Relaxed structures from a DFT study of interstitial O at the threading screw (c-type) dislocation in GaN (P63mc)

They can include metastable forms and reference structures, such as a clean host or a free molecule. Learned potentials proposed many of the starting structures, and made any amorphous part.

The defect in the dipole's cell (Ga336N336O, charge -1, net moment 1 μB), relaxed in r2SCAN:
673
Lattice="17.5781 -19.2567 2.5678 20.6375 19.2567 -2.5087 0 0 10.3674" pbc="T T T"
N 15.376 13.295 -1.399
N 16.964 10.528 -1.34
N 23.308 10.567 -1.297
N 24.891 13.34 -1.29
N 20.139 10.547 -1.24
N 18.547 13.305 -1.193
N 21.72 13.324 -1.161
N 20.112 16.084 -0.956
N 23.29 16.097 -0.995
Ga 13.748 8.692 -0.918
Ga 26.499 8.763 -0.872
Ga 15.344 11.449 -0.804
Ga 15.342 5.945 -0.656
Ga 24.901 6.001 -0.651
Ga 16.939 8.698 -0.682
Ga 23.32 8.735 -0.655
Ga 24.916 11.491 -0.726
Ga 20.132 8.715 -0.591
Ga 18.535 11.455 -0.619
Ga 21.726 11.474 -0.594
Ga 16.933 14.207 -0.578
Ga 18.537 5.961 -0.502
Ga 21.724 5.98 -0.497
Ga 20.123 14.217 -0.464
Ga 23.315 14.229 -0.51
N 4.256 3.241 -0.256
Ga 16.95 3.21 -0.322
Ga 20.135 3.223 -0.266
Ga 23.298 3.245 -0.321
Ga 18.508 16.968 -0.252
Ga 21.696 16.97 -0.232
Ga 12.198 0.459 0.021
Ga 15.386 0.465 -0.005
Ga 18.57 0.468 0.011
Ga 21.739 0.481 0.023
Ga 24.88 0.515 0.005
Ga 31.247 2.086 0.033
N 32.852 3.191 -0.024
N 7.498 3.228 0.057
N 9.264 0.388 0.233
Ga 2.635 2.289 0.225
Ga 34.47 2.255 0.312
Ga 23.383 -2.265 0.385
Ga 5.828 2.285 0.35
N 28.236 -3.178 0.477
Ga 13.828 -2.284 0.483
N 9.052 5.945 0.5
N 31.195 5.961 0.461
Ga 26.558 -2.237 0.608
N 10.617 8.695 0.693
N 29.648 8.736 0.743
Ga 24.98 -5.02 0.782
N 8.949 -3.141 0.777
N 10.74 3.209 0.807
Ga 32.849 4.997 0.771
N 7.428 -5.915 0.922
Ga 12.245 -5.022 0.909
Ga 10.635 -2.244 0.939
Ga 9.05 2.382 0.871
N 29.618 3.151 0.866
Ga 7.391 5.028 0.87
N 12.22 5.937 0.971
N 28.056 5.968 0.967
N 13.79 8.686 1.037
Ga 10.651 -7.767 1.142
Ga 26.566 -7.79 1.077
N 31.358 -3.163 1.14
Ga 8.982 7.772 1.148
N 26.476 8.741 1.082
N 15.388 11.426 1.148
Ga 28.148 -5.01 1.18
N 24.894 11.503 1.228
N 5.812 -3.159 1.315
N 15.371 5.913 1.301
N 24.894 5.962 1.305
N 16.963 8.677 1.272
N 23.308 8.724 1.299
N 18.555 11.448 1.332
Ga 29.738 -7.797 1.441
Ga 9.063 -4.981 1.364
N 13.801 3.132 1.439
N 26.48 3.181 1.397
Ga 10.58 5.018 1.39
Ga 29.72 5.013 1.382
N 20.137 8.699 1.362
N 21.723 11.479 1.359
N 16.982 14.196 1.371
N 23.307 14.255 1.444
Ga 7.475 -7.761 1.503
N 34.516 -3.174 1.512
Ga 29.712 -2.212 1.509
N 18.55 5.927 1.453
N 21.726 5.946 1.457
Ga 12.161 7.779 1.535
N 20.137 14.234 1.489
N 16.972 3.161 1.636
N 23.326 3.185 1.637
Ga 28.11 7.812 1.565
Ga 13.755 10.526 1.643
Ga 31.325 -5.037 1.673
N 7.163 -0.369 1.663
N 28.187 0.384 1.718
N 20.152 3.176 1.69
Ga 26.519 10.575 1.725
N 18.546 16.994 1.698
N 21.713 17.002 1.721
Ga 5.873 -5.025 1.786
N 1.018 -0.407 1.843
N 4.162 -0.388 1.802
N 32.851 -0.342 1.817
Ga 15.345 7.775 1.84
Ga 15.37 13.244 1.832
Ga 7.395 -2.251 1.889
N 36.051 -0.404 1.902
Ga 28.148 2.326 1.897
Ga 13.75 5.022 1.869
Ga 26.526 5.066 1.853
Ga 24.927 7.817 1.866
Ga 16.951 10.518 1.89
Ga 23.331 10.563 1.933
Ga 24.926 13.324 1.938
N 12.253 0.287 1.976
N 15.416 0.392 1.951
N 18.591 0.416 1.967
N 21.774 0.425 1.982
N 24.965 0.422 1.97
Ga 18.544 7.785 2.002
Ga 21.738 7.803 2.012
Ga 20.142 10.54 1.99
Ga 18.549 13.273 2.034
Ga 32.895 -2.267 2.136
N 29.468 -0.249 2.059
Ga 12.229 2.216 2.054
Ga 16.949 5.037 2.102
Ga 23.336 5.062 2.105
Ga 21.731 13.304 2.068
N 18.624 -16.021 2.241
Ga 4.244 -2.276 2.185
N 2.624 2.353 2.18
Ga 20.145 5.049 2.174
Ga 23.317 16.061 2.233
N 15.431 -16.023 2.293
N 17.02 -2.337 2.281
N 20.211 -2.326 2.266
N 23.411 -2.322 2.345
Ga 8.805 0.342 2.308
Ga 15.381 2.284 2.32
Ga 24.941 2.324 2.313
N 5.807 2.38 2.299
N 34.451 2.359 2.283
Ga 20.122 16.047 2.272
N 13.84 -2.361 2.435
Ga 18.564 2.297 2.405
Ga 21.752 2.309 2.41
N 17.001 -13.286 2.489
N 20.214 -13.283 2.503
N 18.616 -5.07 2.485
N 21.813 -5.063 2.534
Ga 31.325 0.675 2.548
N 13.783 -13.294 2.613
N 18.609 -10.546 2.599
N 17.011 -7.811 2.626
N 20.214 -7.806 2.614
N 15.421 -5.079 2.584
N 26.636 -2.337 2.591
Ga 2.592 0.464 2.583
Ga 5.713 0.474 2.582
N 23.426 -13.291 2.687
N 15.4 -10.552 2.673
N 21.816 -10.546 2.68
N 25.009 -5.052 2.739
Ga 17.008 -0.455 2.704
Ga 20.186 -0.446 2.709
Ga 23.371 -0.432 2.737
Ga 26.565 -0.424 2.736
Ga 34.451 0.47 2.67
Ga 37.639 0.457 2.653
N 32.832 5.197 2.711
Ga 17.023 -16.974 2.791
N 13.811 -7.814 2.792
N 23.414 -7.802 2.753
Ga 13.847 -0.461 2.754
N 8.966 2.269 2.828
N 7.421 5.057 2.824
N 25.015 -10.556 2.914
N 12.191 -10.538 2.902
N 12.234 -5.089 2.861
N 10.682 -2.421 2.899
Ga 18.601 -14.222 3.048
N 26.599 -7.808 3.033
Ga 18.619 -3.202 2.98
Ga 21.805 -3.191 3.017
Ga 4.2 3.212 2.97
Ga 15.406 -14.233 3.104
Ga 21.79 -14.221 3.141
N 10.608 -7.767 3.099
N 28.193 -5.08 3.138
Ga 15.446 -3.212 3.068
Ga 10.717 -0.536 3.107
N 31.18 2.497 3.13
Ga 32.927 3.325 3.103
N 9.029 7.76 3.106
Ga 17.011 -11.475 3.226
Ga 20.198 -11.467 3.233
Ga 17.028 -5.963 3.202
Ga 20.21 -5.953 3.182
Ga 24.999 -3.169 3.187
Ga 15.428 -8.725 3.335
Ga 18.612 -8.715 3.252
Ga 21.796 -8.709 3.32
Ga 23.391 -5.945 3.31
N 9.01 -4.988 3.325
Ga 7.375 3.177 3.269
N 29.598 5.119 3.327
Ga 13.819 -11.483 3.367
Ga 23.381 -11.471 3.399
N 29.782 -7.814 3.397
Ga 13.853 -5.977 3.383
Ga 12.304 -3.241 3.366
N 10.626 4.965 3.352
Ga 24.972 -8.718 3.536
N 7.43 -7.748 3.46
N 29.897 -2.511 3.454
N 12.202 7.742 3.494
N 28.053 7.834 3.518
Ga 12.236 -8.71 3.566
Ga 26.553 -5.963 3.603
N 31.409 -5.107 3.619
N 13.789 10.511 3.599
Ga 10.645 -11.479 3.676
Ga 10.655 -5.933 3.727
N 5.843 -4.977 3.743
Ga 28.169 -3.256 3.7
Ga 8.976 5.919 3.725
Ga 31.29 5.982 3.704
N 26.482 10.581 3.679
N 7.43 -2.17 3.847
N 13.796 4.979 3.827
N 26.463 5.049 3.808
N 15.377 7.752 3.796
N 24.894 7.806 3.819
N 16.97 10.517 3.843
N 15.384 13.269 3.784
Ga 9.062 -8.693 3.905
Ga 28.147 -8.724 3.866
N 27.97 2.276 3.858
Ga 10.569 8.689 3.921
N 20.147 10.535 3.942
N 23.314 10.561 3.887
N 24.895 13.335 3.893
Ga 29.747 -5.983 4.026
Ga 9.079 -3.164 3.981
Ga 29.767 -0.732 4.04
N 12.243 2.174 3.999
Ga 10.563 3.131 3.998
Ga 29.577 3.333 3.989
N 18.556 7.769 3.955
N 21.728 7.787 3.964
Ga 29.701 8.738 3.971
N 18.566 13.277 3.986
N 21.727 13.317 4.021
Ga 7.476 -5.926 4.149
N 32.997 -2.313 4.068
N 4.254 -2.231 4.14
N 16.969 5.005 4.056
N 20.144 5.021 4.127
N 23.31 5.036 4.058
Ga 12.152 5.923 4.199
Ga 28.092 6.023 4.199
N 20.125 16.071 4.226
N 23.295 16.093 4.189
N 15.386 2.244 4.274
N 24.887 2.285 4.267
Ga 13.748 8.686 4.266
Ga 26.512 8.749 4.311
Ga 31.396 -3.322 4.376
N 18.565 2.262 4.359
N 21.737 2.273 4.364
Ga 15.348 11.432 4.38
Ga 5.893 -3.173 4.539
N 31.313 0.234 4.497
N 2.645 0.501 4.535
N 5.85 0.535 4.514
Ga 15.344 5.941 4.528
Ga 24.923 5.991 4.534
Ga 16.942 8.69 4.502
Ga 23.329 8.728 4.529
Ga 24.921 11.485 4.457
N 34.467 0.496 4.62
N 37.671 0.492 4.605
Ga 26.505 3.27 4.63
Ga 20.139 8.706 4.593
Ga 18.544 11.437 4.565
Ga 21.732 11.467 4.589
Ga 16.955 14.162 4.602
N 17.011 -16.914 4.747
Ga 34.534 -3.255 4.726
N 13.782 -0.508 4.71
N 16.986 -0.49 4.659
N 20.175 -0.481 4.664
N 23.346 -0.477 4.692
N 26.48 -0.463 4.705
Ga 13.744 3.194 4.662
Ga 18.543 5.956 4.682
Ga 21.736 5.973 4.687
Ga 20.13 14.206 4.718
Ga 23.32 14.225 4.673
N 18.609 -3.223 4.935
Ga 7.505 -0.403 4.901
Ga 28.027 0.612 4.939
N 4.258 3.242 4.927
Ga 16.957 3.208 4.863
Ga 20.149 3.221 4.918
Ga 23.331 3.242 4.865
Ga 18.517 16.949 4.922
Ga 21.701 16.966 4.95
N 18.604 -14.171 5.002
N 15.399 -3.228 5.024
N 21.816 -3.22 4.974
Ga 4.253 -0.448 5.035
N 33.021 3.422 5
N 15.399 -14.169 5.061
N 21.801 -14.166 5.095
N 20.219 -5.961 5.136
Ga 32.913 -0.569 5.106
Ga 1.046 -0.457 5.073
Ga 36.064 -0.457 5.128
N 10.467 -0.405 5.088
N 17.008 -11.435 5.18
N 20.211 -11.436 5.186
N 18.614 -8.699 5.205
N 17.012 -5.96 5.156
N 25.034 -3.209 5.151
Ga 12.2 0.459 5.204
Ga 15.39 0.465 5.179
Ga 18.578 0.468 5.195
Ga 21.758 0.481 5.208
Ga 24.916 0.514 5.182
Ga 31.447 2.186 5.208
N 7.499 3.229 5.24
N 13.81 -11.41 5.321
N 15.41 -8.691 5.288
N 21.818 -8.703 5.274
N 13.8 -5.955 5.339
N 23.426 -5.961 5.267
N 12.171 -3.201 5.329
N 23.411 -11.45 5.353
N 9.265 0.389 5.417
Ga 2.637 2.289 5.408
Ga 15.408 -16.058 5.522
Ga 18.598 -16.049 5.469
N 12.2 -8.685 5.522
N 25.016 -8.721 5.492
Ga 17.014 -2.284 5.51
Ga 20.204 -2.278 5.493
Ga 5.829 2.285 5.534
N 10.599 -11.428 5.634
N 26.622 -5.962 5.563
Ga 23.395 -2.264 5.572
Ga 34.444 2.306 5.592
Ga 17.004 -13.302 5.718
Ga 20.189 -13.297 5.732
N 10.592 -5.925 5.686
Ga 18.616 -5.033 5.715
N 28.263 -3.179 5.661
Ga 13.829 -2.283 5.667
N 9.053 5.945 5.684
N 31.225 5.997 5.66
Ga 18.606 -10.545 5.829
N 28.194 -8.74 5.823
Ga 20.206 -7.787 5.844
Ga 15.43 -5.036 5.814
Ga 21.803 -5.028 5.763
Ga 26.588 -2.243 5.807
Ga 13.829 -13.273 5.855
Ga 23.373 -13.305 5.914
Ga 15.426 -10.537 5.903
Ga 21.792 -10.544 5.909
N 9.017 -8.681 5.861
Ga 17.022 -7.787 5.857
N 29.734 3.178 5.928
N 10.618 8.695 5.877
N 29.649 8.748 5.927
Ga 13.835 -7.786 6.021
Ga 23.392 -7.786 5.982
N 29.786 -5.98 5.982
Ga 24.987 -5.017 5.966
N 8.95 -3.141 5.96
N 10.741 3.21 5.99
Ga 32.897 5.062 5.978
Ga 24.977 -10.558 6.142
Ga 12.24 -10.533 6.128
N 7.429 -5.916 6.105
Ga 12.246 -5.02 6.092
Ga 10.636 -2.243 6.122
Ga 9.051 2.383 6.055
Ga 7.392 5.029 6.054
N 28.073 5.971 6.141
N 12.221 5.937 6.155
N 13.791 8.685 6.222
Ga 10.651 -7.762 6.325
Ga 26.568 -7.789 6.262
N 31.385 -3.226 6.306
Ga 8.983 7.773 6.332
N 26.479 8.74 6.263
N 15.391 11.422 6.334
Ga 28.158 -5.01 6.366
N 24.895 11.501 6.411
Ga 9.063 -4.98 6.548
N 5.815 -3.16 6.498
Ga 29.739 5.003 6.544
N 15.373 5.911 6.485
N 24.913 5.951 6.488
N 16.965 8.674 6.456
N 20.141 8.694 6.546
N 23.313 8.718 6.482
N 18.559 11.44 6.518
N 21.726 11.474 6.543
Ga 29.736 -7.808 6.625
N 13.803 3.132 6.623
N 26.575 3.161 6.578
Ga 10.581 5.019 6.574
N 18.555 5.924 6.637
N 21.736 5.94 6.641
N 16.992 14.178 6.556
N 23.308 14.253 6.627
Ga 7.476 -7.761 6.687
N 34.56 -3.247 6.678
Ga 29.783 -2.229 6.717
O 32.302 1.808 6.747
Ga 12.161 7.778 6.719
Ga 28.114 7.811 6.746
N 20.142 14.225 6.672
N 7.165 -0.369 6.846
N 16.977 3.16 6.819
N 23.358 3.178 6.819
Ga 13.756 10.525 6.827
Ga 31.328 -5.071 6.857
N 28.304 0.382 6.881
N 20.164 3.174 6.874
Ga 26.52 10.574 6.907
N 18.555 16.976 6.879
N 21.717 16.999 6.905
Ga 5.875 -5.026 6.969
N 32.906 -0.568 7.035
N 1.026 -0.412 7.027
N 4.166 -0.389 6.985
Ga 26.552 5.053 7.037
Ga 15.346 7.774 7.024
Ga 24.934 7.811 7.048
Ga 15.372 13.242 7.016
Ga 7.396 -2.25 7.072
N 36.075 -0.428 7.079
N 15.419 0.393 7.135
N 25.001 0.412 7.142
Ga 28.302 2.331 7.12
Ga 13.751 5.021 7.053
Ga 16.952 10.516 7.074
Ga 23.334 10.559 7.116
Ga 24.927 13.323 7.122
N 29.577 -0.285 7.195
N 12.255 0.288 7.159
N 18.598 0.416 7.15
N 21.789 0.424 7.164
Ga 12.23 2.216 7.237
Ga 18.546 7.783 7.185
Ga 21.742 7.799 7.195
Ga 20.145 10.535 7.175
Ga 18.555 13.264 7.221
Ga 32.945 -2.395 7.331
Ga 16.951 5.036 7.286
Ga 23.349 5.057 7.288
Ga 21.735 13.3 7.251
N 18.63 -16.018 7.422
Ga 4.246 -2.277 7.368
N 20.216 -2.324 7.449
N 2.636 2.352 7.364
Ga 20.15 5.047 7.357
Ga 23.32 16.06 7.416
N 15.438 -16.024 7.47
N 17.023 -2.336 7.464
N 23.42 -2.321 7.53
Ga 8.807 0.343 7.491
Ga 15.383 2.285 7.504
Ga 24.989 2.317 7.486
N 5.812 2.38 7.483
N 34.534 2.352 7.546
Ga 20.131 16.038 7.454
N 13.841 -2.36 7.618
Ga 18.571 2.297 7.587
Ga 21.769 2.308 7.592
N 17.012 -13.28 7.672
N 20.218 -13.281 7.687
N 18.619 -5.067 7.669
N 21.817 -5.061 7.718
Ga 31.293 0.675 7.74
N 13.823 -13.229 7.81
N 18.613 -10.543 7.783
N 17.018 -7.803 7.81
N 20.217 -7.804 7.798
N 15.423 -5.076 7.767
N 26.655 -2.338 7.78
Ga 34.435 0.431 7.797
Ga 2.596 0.463 7.764
Ga 5.715 0.474 7.765
Ga 37.643 0.454 7.83
N 23.428 -13.29 7.871
N 15.416 -10.529 7.857
N 21.818 -10.544 7.863
N 23.416 -7.8 7.937
N 25.013 -5.05 7.921
Ga 13.849 -0.46 7.938
Ga 17.012 -0.454 7.887
Ga 20.193 -0.444 7.892
Ga 23.388 -0.43 7.921
Ga 26.595 -0.424 7.945
N 32.795 5.062 7.943
Ga 17.025 -16.968 7.974
N 13.815 -7.806 7.975
N 12.235 -5.086 8.044
N 8.967 2.271 8.012
N 7.422 5.058 8.008
N 25.016 -10.555 8.097
N 12.199 -10.519 8.086
N 10.682 -2.42 8.082
Ga 18.606 -14.221 8.232
N 26.601 -7.807 8.217
Ga 18.622 -3.2 8.164
Ga 21.809 -3.189 8.201
Ga 32.691 3.139 8.23
Ga 4.206 3.212 8.154
Ga 15.416 -14.229 8.282
Ga 21.792 -14.221 8.325
N 10.607 -7.761 8.283
N 28.198 -5.078 8.324
Ga 15.448 -3.209 8.252
Ga 10.718 -0.535 8.291
N 9.03 7.762 8.29
Ga 17.015 -11.47 8.409
Ga 20.201 -11.466 8.417
Ga 18.615 -8.712 8.435
Ga 17.032 -5.958 8.387
Ga 20.212 -5.951 8.365
Ga 25.007 -3.167 8.372
Ga 15.435 -8.711 8.521
Ga 21.798 -8.708 8.503
Ga 23.394 -5.943 8.493
N 9.01 -4.986 8.508
Ga 12.305 -3.239 8.549
Ga 7.378 3.177 8.453
N 10.626 4.967 8.536
N 29.517 5.147 8.505
Ga 23.382 -11.47 8.583
Ga 13.836 -11.446 8.56
N 29.783 -7.815 8.582
N 7.429 -7.745 8.644
Ga 13.855 -5.971 8.567
N 29.916 -2.511 8.646
N 30.827 2.51 8.571
Ga 24.973 -8.717 8.719
N 12.202 7.746 8.677
N 28.033 7.857 8.701
Ga 12.238 -8.698 8.751
Ga 26.556 -5.96 8.786
N 31.413 -5.112 8.808
N 13.789 10.52 8.783
Ga 10.649 -11.455 8.866
Ga 10.655 -5.929 8.911
N 5.843 -4.976 8.927
Ga 28.19 -3.248 8.883
Ga 8.977 5.921 8.909
Ga 31.244 5.941 8.874
N 26.475 10.591 8.862
N 7.43 -2.169 9.031
N 13.795 4.981 9.01
N 26.43 5.057 8.995
N 15.375 7.757 8.979
N 24.883 7.814 9.002
Ga 9.061 -8.686 9.09
Ga 28.148 -8.723 9.05
N 27.848 2.259 9.069
N 18.551 7.774 9.138
N 21.721 7.794 9.148
Ga 10.57 8.693 9.105
Ga 29.748 -5.983 9.211
Ga 9.079 -3.163 9.165
Ga 29.738 -0.707 9.239
N 12.242 2.174 9.182
Ga 10.562 3.132 9.181
N 16.965 5.007 9.24
N 23.292 5.04 9.241
Ga 29.696 8.732 9.153
Ga 7.476 -5.924 9.333
N 33.017 -2.375 9.283
N 4.255 -2.231 9.324
Ga 29.381 3.408 9.309
N 20.134 5.024 9.31
N 24.824 2.273 9.438
Ga 12.152 5.926 9.382
Ga 28.047 6.055 9.385
N 15.382 2.244 9.457
N 18.554 2.262 9.541
N 21.712 2.271 9.545
Ga 31.388 -3.321 9.57
Ga 5.894 -3.172 9.723
N 31.372 0.206 9.711
N 2.647 0.502 9.718
N 5.85 0.535 9.698
N 16.98 -0.492 9.842
N 20.161 -0.484 9.846
N 34.505 0.456 9.773
N 37.678 0.489 9.789
Ga 13.741 3.195 9.845
Ga 26.422 3.267 9.811
N 17.044 -16.918 9.929
Ga 34.555 -3.279 9.925
N 13.779 -0.509 9.894
N 23.316 -0.482 9.874
N 26.403 -0.483 9.903
N 18.603 -3.227 10.119
Ga 7.505 -0.403 10.085
Ga 28.017 0.528 10.103
N 15.407 -14.172 10.24
N 18.607 -14.171 10.188
N 15.396 -3.231 10.208
N 21.807 -3.224 10.157
Ga 32.961 -0.595 10.201
Ga 4.254 -0.448 10.219
N 21.803 -14.165 10.279
N 17.008 -5.966 10.341
N 20.215 -5.963 10.319
N 25.015 -3.221 10.332
Ga 1.052 -0.459 10.255
Ga 36.084 -0.477 10.302
N 10.466 -0.406 10.271
N 17.006 -11.436 10.363
N 20.21 -11.435 10.37
N 18.612 -8.701 10.389
N 23.421 -5.965 10.45
N 13.794 -11.45 10.514
N 23.411 -11.45 10.537
N 15.403 -8.705 10.476
N 21.817 -8.704 10.458
N 13.798 -5.96 10.523
N 12.17 -3.203 10.513
Ga 15.446 -16.057 10.707
Ga 18.614 -16.051 10.652
N 12.197 -8.697 10.708
N 25.015 -8.721 10.676
N 26.617 -5.964 10.745
Ga 17.01 -2.285 10.694
Ga 20.197 -2.28 10.677
N 10.593 -11.451 10.823
Ga 17.002 -13.301 10.9
Ga 20.19 -13.296 10.915
N 10.591 -5.928 10.871
Ga 18.612 -5.037 10.899
Ga 21.799 -5.031 10.947
Ga 13.803 -13.338 11.026
Ga 18.603 -10.546 11.013
N 9.016 -8.684 11.046
N 28.195 -8.735 11.008
Ga 17.017 -7.795 11.041
Ga 20.204 -7.789 11.028
Ga 15.428 -5.04 10.998
Ga 23.374 -13.304 11.097
Ga 15.414 -10.558 11.087
Ga 21.791 -10.544 11.092
Ga 13.831 -7.794 11.206
Ga 23.39 -7.788 11.166
N 29.787 -5.962 11.168
Ga 12.232 -10.551 11.313
Ga 24.976 -10.558 11.325
